DFT results

formula	system	theory	¹³C isotropic hyperfine parameter a_iso [MHz]	dipolar ¹³C hyperfine coupling constant T (A∥ = a_iso + 2T) [MHz]	net spin within the atom's Voronoi cell [electrons]
4H-SiC	Cu_Si, 4H polytype, charge 0, spin 3/2, on the hexagonal site of Si, about C3v symmetry, nucleus: C with 4 Si at 1.88 to 1.89 Å, 4.75 Å from the atom with the most spin, mean of 3 alike	DD-PBE0 on HSE06 geometries	3.76	1.28	0.034